DFT results

Q: What does CCSD(T) with measured sublimation enthalpies give for the reaction Ru(tmm)(CO)3(g) + 5/2 HCHO(g) → Ru(s) + 2 C2H4(g) + 11/2 CO(g) + 3/2 H2(g) (tmm: trimethylenemethane)?
A: The reaction enthalpy at 298 K is 1.64 eV.

Q: What does CCSD(T) with measured sublimation enthalpies give for the reaction MoH2(EtCp)2(g) + 7 HCHO(g) → Mo(s) + 7 C2H2(g) + 7 CO(g) + 10 H2(g)?
A: The reaction enthalpy at 298 K is 14.95 eV.